First-principles data

amorphous SiO2 with 4.1 OH per nm², reaction [C6H4N3]* + HfCp(NMe2)3 → NMe2* + [C6H4N3]Hf(C5H5)(NMe2)2 (HfCp(NMe2)3 = (cyclopentadienyl)tris(dimethylamido)hafnium) at a full inhibitor layer of benzotriazole (bound by benzotriazole + OH* → C6H4N3* + H2O; 2.1 per nm²), less one molecule per cell,, 1.45 nm² cell, gas at 10 Pa / transition-state theory on rev-vdW-DF2//r2SCAN+rVV10 (remark: not checked against measurements; an unconfirmed saddle; one patch of a glass that a learned potential made; the reference layer relaxed to a lower form; the slab has a lower form; with estimated vibrations) / log10 of net reaction events per site per second at 150 °C, disregarding competing reactions: -7.0 / log10 of net reaction events per site per second at 250 °C, disregarding competing reactions: -6.7 / log10 of net reaction events per site per second at 350 °C, disregarding competing reactions: -6.4
NH2/NH-terminated amorphous Si3N4 (4.3 NH2/nm², 4.3 NH/nm²), reaction N-H* + Ta(NMe2)5 → N-Ta(NMe2)4* + HNMe2 (Ta(NMe2)5 = pentakis(dimethylamido)tantalum), 1.16 nm² slab cell, gas phase at 10 Pa / transition-state theory on rev-vdW-DF2//r2SCAN+rVV10 (remark: this method missed its lab check on sticking probabilities; its edge-sharing tetrahedra may be unusually reactive; one patch of a glass that a learned potential made; the slab has a lower form) / log10 of net reaction events per site per second at 150 °C, disregarding competing reactions: -0.9 / log10 of net reaction events per site per second at 250 °C, disregarding competing reactions: -1.4 / log10 of net reaction events per site per second at 350 °C, disregarding competing reactions: -1.7 / log10 of net reaction events per site per second at 450 °C, disregarding competing reactions: -1.9
amorphous Al2O3 with 7.2 OH/nm², reaction O-H* + Mo(PhEt)2 → O-Mo(PhEt)(PhEt·H)* (Mo(PhEt)2 = bis(ethylbenzene)molybdenum) at a full inhibitor layer of butylphosphonic acid (bound by BuPO3H2 + OH* → PC4H10O3* + H2O; 5.4 per nm²), 1.11 nm² slab cell, gas phase at 10 Pa / transition-state theory on r2SCAN+rVV10 (remark: not checked against measurements; a surface atom is drawn up, over an unknown barrier; crowded by its periodic images; from a constrained structure, not a true saddle; one patch of a glass that a learned potential made; the final products' energy is unknown; the reference layer relaxed to a lower form; the slab has a lower form; with estimated vibrations) / log10 of net reaction events per site per second at 150 °C, disregarding competing reactions: -185.1 / log10 of net reaction events per site per second at 250 °C, disregarding competing reactions: -150.2 / log10 of net reaction events per site per second at 350 °C, disregarding competing reactions: -126.5
bare ruthenium(0001), reaction MoO2Cl2 → MoO2Cl* + Cl* at a full inhibitor layer of butanal (bound by butanal → C4H7O* + ½ H2; 3.8 per nm²), less one molecule per cell,, 1.57 nm² slab cell, gas phase at 10 Pa / transition-state theory on rev-vdW-DF2//r2SCAN+rVV10 (remark: not checked against measurements; the inhibitors move aside, over an unknown barrier; the product can fall back, so it assumes a further step that takes 1 s; with estimated vibrations) / log10 of net reaction events per site per second at 250 °C, disregarding competing reactions: -1.9 / log10 of net reaction events per site per second at 400 °C, disregarding competing reactions: -1.5 / log10 of net reaction events per site per second at 550 °C, disregarding competing reactions: -1.2
bare Cu(111), reaction [C4H9O3P]H* + Ru(EtCp)2 → [C4H9O3P]Ru(EtCp)* + EtCpH (Ru(EtCp)2 = bis(ethylcyclopentadienyl)ruthenium) at a full inhibitor layer of butylphosphonic acid (bound by BuPO3H2 → PC4H10O3* + ½ H2; 5.4 per nm²), 1.48 nm² cell, gas at 10 Pa / transition-state theory on optB88-vdW//r2SCAN+rVV10 (remark: not checked against measurements; from a constrained structure, not a true saddle; the final products' energy is unknown; with estimated vibrations) / log10 of net reaction events per site per second at 150 °C, disregarding competing reactions: -69.9 / log10 of net reaction events per site per second at 250 °C, disregarding competing reactions: -56.6 / log10 of net reaction events per site per second at 350 °C, disregarding competing reactions: -47.6
amorphous HfO2 with 6.7 OH/nm², reaction C2H5O* + H2O → EtOH + OH* at a full inhibitor layer of ethanol (bound by EtOH + OH* → C2H5O* + H2O; 5.9 per nm²), 1.19 nm² slab cell, gas phase at 10 Pa / transition-state theory on optB88-vdW//r2SCAN+rVV10 (remark: r2SCAN+rVV10 missed its lab check on layers' densities and losses; one patch of a glass that a learned potential made; the reference surface relaxed to a lower form) / log10 of net reaction events per site per second at 150 °C, disregarding competing reactions: 2.9 / log10 of net reaction events per site per second at 250 °C, disregarding competing reactions: 3.5 / log10 of net reaction events per site per second at 350 °C, disregarding competing reactions: 3.5 / log10 of net reaction events per site per second at 450 °C, disregarding competing reactions: 3.3
amorphous Ta2O5 with 4.7 OH/nm², reaction C2H3O2* + H2 → AcOH + H* at a full inhibitor layer of acetic acid (bound by AcOH + OH* → C2H3O2* + H2O; 3.9 per nm²), 1.27 nm² slab cell, gas phase at 10 Pa / transition-state theory on r2SCAN+rVV10 (remark: this method missed its lab check on layers' densities and losses; one patch of a glass that a learned potential made; the loss may only thin the layer; the reference surface relaxed to a lower form; the slab has a lower form) / log10 of net reaction events per site per second at 150 °C, disregarding competing reactions: -16.5 / log10 of net reaction events per site per second at 250 °C, disregarding competing reactions: -12.0 / log10 of net reaction events per site per second at 350 °C, disregarding competing reactions: -9.0 / log10 of net reaction events per site per second at 450 °C, disregarding competing reactions: -6.8
bare molybdenum(110), reaction ZnEt2 → C4H9Zn* + H* (by C-H scission; ZnEt2 = diethylzinc) at a full inhibitor layer of (dimethylamino)trimethylsilane (bound by SiMe3(NMe2) → SiC5H14N* + ½ H2; 2.0 per nm²), 1.54 nm² slab cell, gas phase at 10 Pa / transition-state theory on optB88-vdW//r2SCAN+rVV10 (remark: not checked against measurements; an unconfirmed saddle; other bonds change too; the inhibitors move aside, over an unknown barrier; with estimated vibrations) / log10 of net reaction events per site per second at 150 °C, disregarding competing reactions: 4.3 / log10 of net reaction events per site per second at 250 °C, disregarding competing reactions: 4.1 / log10 of net reaction events per site per second at 350 °C, disregarding competing reactions: 3.8